HSE06 ΔSCF run on Al0.25Ga0.75N capped with Si3N4 on its polar surfaces, Si atom (bonded to 4 N at 1.71 to 1.78 Å; 3.4 Å from the defect's centre; 3.2 Å into the amorphous Si3N4 from the interface at the N face (000-1) of Al0.25Ga0.75N) at an N vacancy (charge +3; 4.0 Å into the amorphous Si3N4 from the interface at the N face (000-1) of Al0.25Ga0.75N) in a stack (remark: atoms' shifts narrowly missed their lab check; one small model of the interface; the frozen core made Si's shifts 12% too large in test molecules) finished: Si 2p BE shift vs. the same atom without the defect = 1.75 eV
r2SCAN molecular dynamics run on SiC (#186), Si primary knock-on atom (PKA), 4H, [1 -0.61 -0.39 0.7] PKA from one of the symmetry-inequivalent sites, CN = 4 (C), 192-atom box, 0 K, 33° off a NN direction, impact parameter b = 0.7 Å for Si at 3.0 Å downrange finished: maximum displacement of the primary knock-on atom after a recoil of 11.9 eV = 1.23 angstrom, maximum displacement of the primary knock-on atom after a recoil of 14.3 eV = 1.40 angstrom, maximum displacement of the primary knock-on atom after a recoil of 17.2 eV = 1.59 angstrom, maximum displacement of the primary knock-on atom after a recoil of 20.6 eV = 1.78 angstrom, maximum displacement of the primary knock-on atom after a recoil of 24.8 eV = 1.94 angstrom, maximum displacement of the primary knock-on atom after a recoil of 29.7 eV = 2.09 angstrom
harmonic transition-state theory on rev-vdW-DF2 run on the reaction Al(CH3CH(CH2)CH3)(Cp)* → Al(CH3CH(CH2)CH3)* + (Cp)* on Al/Ru-terminated RuAl(110) (remark: this method missed its lab check on barriers; an adsorbate's ring lies on the surface, and has nearly left its metal) finished: log10 k_f(200 °C) in s⁻¹ = 11.9, log10 k_f(300 °C) in s⁻¹ = 12.2, log10 k_f(400 °C) in s⁻¹ = 12.3
LAK on r2SCAN geometries run on amorphous InGaZnO_x (In/Ga/Zn molar ratio 3/1/1), 14 Ga atoms, defect-free, melt-quenched sample 5 (remark: such values missed their lab check; a learned potential made the glass) finished: all-site mean magnitude of C_Q (eQV_zz/h) for ⁷¹Ga = 16.4 MHz, magnitude of the ⁷¹Ga quadrupole coupling constant C_Q averaged over the 9 atoms with 4 O nearest neighbors = 18.9 MHz, magnitude of the ⁷¹Ga quadrupole coupling constant C_Q averaged over the 4 atoms with 5 O nearest neighbors = 12.9 MHz
ωB97M-V/SMD//B3LYP-D4 run on the aqueous oxidation of the In-As bond of In(OH)2(H2O)-AsH2 (a cluster model of InAs) by H2O2, 4 further explicit waters, etchant at 1 mol/L, an alternative to the lowest path found, multistep oxidation (remark: this method missed its lab check; probably too high, as this functional overestimates saddles with a long O-O bond; the metal has fewer neighbors than in many solids, so may react far more easily than its film; the metal may hold too few waters; ωB97M-V's barriers on metals are below measured ones) finished: ΔG‡ at 25 °C (maximum rise in G from the reactants or any prior minimum) = 129.2 kJ mol⁻¹
rev-vdW-DF2 run on CH3CHCH2 on Si-terminated PtSi(011) (cell axes b < a < c) pre-covered with 15.8 Si/nm², surface cell area 1.58 nm² (remark: this method missed its lab check on clean surfaces; the surface itself rearranges; the search may have missed a lower arrangement of the layer) finished: adsorption energy ΔE_ads (exothermic negative) = -1.81 eV, change in adsorption energy relative to the clean surface (positive = weaker binding) = -0.09 eV
r2SCAN+rVV10 run on hydroxylated wz-ZnO(10-10) surface bearing 3.0 terminal and 3.0 bridging OH plus 3.0 H2O per nm², reaction O-H* + SiH2(NEt2)2 → O-SiH2(NEt2)* + HNEt2 (first ligand exchange), 1.34 nm² surface cell (remark: this method missed its lab check on barriers; a higher saddle may lie on the way; a lower path may exist; the path ends above the lowest product, and the step's own rise may be far lower) finished: overall reaction barrier, maximum energy rise from any state to a subsequent state, including product desorption = 1.04 eV
HSE06 run on O dangling bond (backed by one Si) with F in place of the O near the interface of SiO2 on Si0.5Ge0.5(001) strained to Si, a-SiO2 side of interface 1, d = 5.5 Å (remark: one site in one model; not checked against measurements) finished: passivation energy with atoms taken from or released to F2 and O2 molecules, E_F at mid-gap of Si0.5Ge0.5 (negative exothermic) = -2.81 eV
r2SCAN+rVV10 run on SiO2(101) surface in the α-cristobalite phase with a silanol number of 4.9 OH/nm² (single silanols), etch step (*O)3SiF + H2O(g) → (*O)2SiF(OH) + *OH (H2O breaking the Si-O back bond; biaxially strained by -2%), 1.57 nm² surface cell finished: barrier ZPE correction (referenced to the adsorbed initial state) = -0.08 eV, change in zero-point energy from the separated reactants to the transition state = 0.02 eV, zero-point contribution to the adsorption energy of the reactant = 0.09 eV, zero-point energy correction to the reaction energy relative to the separated reactants = 0.10 eV
optB86b-vdW run on antiparallel heterobilayer of CdCl2 (top) and GaSe (bottom) under the AbbA BaC → AbbA CbA sliding transition, stacking sequence read from the bottom up, capital letters denote anions, lattice-matched by strain (remark: not checked against measurements) finished: in-plane lattice parameter a = 3.787 angstrom, change in the potential step ΔV = V(vacuum above) − V(vacuum below) = 21.8 mV, switchable vertical polarization in 2D (half the absolute difference in areal dipole density between the two states) = 0.096 pC/m
DD-r2SCAN run on m-ZrO2, carbon–lanthanum complex (C_O–La_Zr), lowest-energy configuration for each charge state (remark: not checked against measurements) finished: ΔV_rel (q = -1, E_F = E_V) = 17.3 Å³, relaxation volume ΔV_rel of the -1 charge state, Fermi energy at the conduction band edge = 17.0 Å³, formation energy shift per percent of tensile biaxial (001) strain, q = -1, at E_F = E_V = -291 meV/%, ∂E_form/∂ε for [100] uniaxial loading with free lateral relaxation, tensile strain positive, charge -1, Fermi energy at the VBM = -71 meV/%
DD-PBE0 on HSE06 geometries run on sapphire (Al2O3), niobium substitutional on aluminum (Nb_Al), charge -1, spin 3/2, about C3 symmetry, nucleus: Nb with 6 O at 2.11 to 2.16 Å, part of the defect and with the most spin (remark: transition-metal guests' couplings missed their lab check; much of the isotropic part may be the PAW potential's error; the PAW potential put a test molecule's isotropic part far off; the orbital term is left out, and may be large) finished: A_iso(⁹³Nb) = -279 MHz
r2SCAN+rVV10 run on hydroxylated monoclinic HfO2 (-111) facet with 2.3 terminal OH and 2.3 μ-OH groups per nm², I atom (bonded to H, and to Hf of the surface) of intact adsorbed HI, adsorbed at a surface density of 0.76 × 10¹⁴ per cm² (remark: at best metastable, as a reacted form is lower) finished: I–H bond length = 1.63 angstrom, distance from adsorbate I to the bonded surface Hf atom = 3.34 angstrom, height above the topmost non-hydrogen atom of the adsorbate-free surface = 1.4 angstrom
r2SCAN+rVV10 + harmonic transition-state theory on rescaled rev-vdW-DF2 geometries and vibrations run on outward diffusion of F at the Al/Co-terminated CoAl(110) surface, the most weakly bound atom of an adsorbed layer of 4.4 F atoms/nm² (3 per cell), with the others left on the surface, from its most stable site up to 2.15 Å deep to that on the surface (remark: not checked against measurements; the slab may have a lower magnetic state) finished: lg(k/s⁻¹) at 200 °C = 11.8, lg(k/s⁻¹) at 300 °C = 12.0, lg(k/s⁻¹) at 400 °C = 12.2
LC-ωPBE run on Si dangling bond back-bonded to three N atoms near the interface of Si3N4 on the polar faces of GaN, 1.0 Å into the amorphous Si3N4 from interface 2, the N face, (000-1), of GaN against Si3N4, total charge 0, reaction: Si• + HF → Si-F + H (remark: one path at one site in one model; not checked against measurements) finished: reaction energy from isolated reactants to isolated products = -0.84 eV
ωB97M-V/SMD//B3LYP-D4 run on the third transition state in the aqueous cleavage of the Si-N bond of Si(NH2)2(OH)-N(SiH3)2 (a cluster model of silicon nitride) by HO2⁻ (keeping its O-O bond), 3 further explicit waters, etchant at 1 mol/L, associative path; at this point: Si-N breaks finished: Wiberg bond index (WBI) for the Si-N bond to the departing group = 0.21, intrinsic atomic orbital (IAO) charge on the Si center = 1.75 e, IAO charge on the leaving N = -1.17 e
HISS run on interstitial O near the interface of ZrO2/SiO2 on Si(001), 2.4 Å into the amorphous SiO2 from interface 3, the second interface of SiO2 with ZrO2, bonded to 2 Si at charge 0, bonded to 2 Si at charge -2 (remark: one site in one model; one charge is only metastable; the defect moves or rebonds away from this site; not converged with the cell's size; the same calculation in HSE06 missed its lab check) finished: thermodynamic transition level ε(0/-2) relative to the Si valence band maximum = -0.62 eV, thermodynamic transition level ε(-1/-2) relative to the Si valence band maximum = -1.26 eV
r2SCAN+rVV10 run on Ru(10-10) with a terrace O coverage of 1.1 nm⁻², etch step *Ru + *O → RuO(g) (the Ru is an adatom, and takes O from the terrace), 0.92 nm² surface cell (remark: not checked against measurements; its electronic state is in doubt; r2SCAN+rVV10's magnetism here may be an artefact; the open-shell product is less sure) finished: reaction energy to the separated products = 6.18 eV
r²SCAN run on InN (#186), wurtzite phase, under pure shear stress on the (10-10) plane in the [-12-10] direction finished: strain perpendicular to the slip plane at a shear strain of 1.4% = 0.0 %, strain perpendicular to the slip plane at a shear strain of 3.5% = 0.1 %, strain perpendicular to the slip plane at a shear strain of 7% = 0.4 %, strain perpendicular to the slip plane at a shear strain of 10.5% = 0.8 %, strain perpendicular to the slip plane at a shear strain of 14% = 1.2 %, strain perpendicular to the slip plane at a shear strain of 17.5% = 1.8 %
rev-vdW-DF2//r2SCAN+rVV10 run on HfF4(100) surface, ligand transfer F* + HCOOH → HCOO* + HF, which hands HCOO to a top Hf atom (originally bonded to 6 F), 1.52 nm² surface cell (remark: not checked against measurements; the product has a lower form) finished: ΔE_rxn (separated reactants → separated products) = 0.19 eV, ΔE_des of the gaseous product = 0.99 eV
RPBE on rescaled rev-vdW-DF2 geometries run on O migration (inward) at ScSi(010) (Sc termination), axes c < a < b, the most weakly bound atom of an adsorbed layer of 10.3 O atoms/nm² (6 per cell), with the others left on the surface, from its most stable site up to 2.15 Å deep to that 2.15 to 4.3 Å deep (remark: not checked against measurements; a whole plane shifted sideways, so it may depend on the slab's size; metastable, as a structure with another adatom moved lies lower; the saddle leads to a state with a displaced host atom; not the effective barrier, as the route passes a lower minimum that would trap the atom) finished: E_TS − E_IS without zero-point energy = 0.69 eV
ωB97M-V/SMD//B3LYP-D4 run on second intermediate of Si–Ge bond hydrolysis assisted by NH3 in SiH(GeH3)(OH)–GeH3 (SiGe cluster model) in aqueous solution, 3 further explicit waters, etchant at 1 mol/L, associative path; at this point: with the bond broken and a new group on the center finished: intrinsic atomic orbital (IAO) charge on the Si center = 1.23 e, IAO charge on the leaving Ge = -0.37 e
rev-vdW-DF2 run on Ir(C2H4)2Cp adsorbed on Ir(211) precovered with 4.4 CO per nm², surface cell area 1.82 nm² finished: shortest Ir(adsorbate)–Ir(surface) bond length = 2.59 angstrom, closest C(ads)–Ir(surf) contact = 2.09 angstrom, maximum C-H bond length within the adsorbate = 1.17 angstrom, maximum Ir-C bond length within the adsorbate = 2.28 angstrom, max. C-C bond length (adsorbate) = 1.52 angstrom
r2SCAN-D4/SMD//B3LYP-D4 run on F⁻ attack on the Si-Si bond of SiH3-SiH3 in aqueous solution (silicon cluster model), etchant at 1 mol/L, no additional explicit waters, associative path (remark: this method missed its lab check; the change with temperature is unreliable; rough, as its top isn't a saddle; with so few waters the barrier may be far off) finished: per-bond log10 TST rate (rate in s⁻¹) for 1 M etchant at T = 80 °C = 6.8